When Sc-site Zr (ZrSc) in ScF3 (space group #221) is calculated with HSE06, the E(0/+) - E_VBM is 7.81 eV and the E_CBM - E(0/+) is 0.98 eV.
We ran r2SCAN with HSE06 band edges on a Br substitutional (BrC) in diamond (C) and found that its E(2+/3+) - E_VBM is 0.38 eV, its E_CBM - E(2+/3+) is 4.92 eV, its E(+/2+) - E_VBM is 1.60 eV, its E_CBM - E(+/2+) is 3.71 eV, its E(0/+) - E_VBM is 3.04 eV and its E_CBM - E(0/+) is 2.26 eV.
When a random alloy of Sr2V0.5Cr0.5O4 (space group I4/mmm) is calculated with r2SCAN+U, the atomic volume is 13.2 A^3/atom.
When Hg3CaBr8 (space group #166) is calculated with r2SCAN+rVV10, the E_above_hull is 25 meV/atom, the cohesive energy per atom is 2.31 eV per atom, the crystallographic density Dx is 5.89 g/cm3 and the formation energy E_f calculated with spin–orbit coupling (SOC) is -0.948 eV per atom.
We ran r2SCAN on CuSeO4 (space group #11) and found that its heat of formation is -0.68 eV per atom. As measured, CuSeO4 (phase not stated) has a formation enthalpy of -114.36 kcal/mol, or -0.82652 eV/atom (298 K).
We ran HSE06 on O vacancy in rhombohedral YOF (space group R-3m) (remark: further charges may be stable) and found that its ZPL (h⁺ capture at q = +1) is 4.58 eV, its Franck–Condon relaxation energy on hole trapping by the +1 charge state is 1.83 eV, its mean phonon energy of the q → q + 1 hole-capture transition with q = +1 is 41 meV, its lower limit on the Huang–Rhys factor for hole capture by a center of charge +1 is 44.7, its classical hole capture barrier (q = +1) is 1.04 eV and its PL band maximum ħω_max for radiative capture of a VBM hole in charge state +1 is 2.75 eV.
We ran r2SCAN on a neutral La-site vacancy (VLa) in SnZnLa (space group #194) (Wyck. 2b, frac. coords. 0 0 0.25, La-rich environment) and found that its formation energy E_f is 3.68 eV.
We ran r2SCAN on the (100) surface plane of Mg2SiO4 (space group #227) (a half layer of Mg2O4 termination above Si, Mg2O4 and Si) and found that its O surface-atom displacement along the outward normal, referenced to the slab center is 0.17 Å and its Mg surface-atom displacement along the outward normal, referenced to the slab center is -0.51 Å.